wurtzite zinc monoxide; PBE; a-axis length: 3.287 Å; c lattice constant: 5.306 Å; theoretical density: 5.443 g/cm^3; ⟨dNN⟩: 2.003 Å; mean interatomic distance between zinc and its 4 nearest neighbouring atoms: 2.005 Å [measured: a = 3.25, c = 5.21 Å, density 5.66 g/cm³ (zincite, 293 K)]
Ge2As2Te5 in P-3m1; HSE06; calculated widest band gap in the vicinity of the Fermi level: 0.519 eV; calculated energy gap between occupied and unoccupied states: 0.519 eV
zinc silicon nitride (ZnSiN2) in R3m, (11-20) surface, 4.6 Å film; PBEsol; ⟨dNN⟩: 1.742 Å; slab thickness d between the centres of the outermost atoms: 3.604 Å; closest atom–atom distance: 1.639 Å
SiSn in Pmm2; PBE; ΔHf: 0.2 eV/atom